- Ag5 Sn1 (R32): HSE12s theoretical E_gap 0.00 eV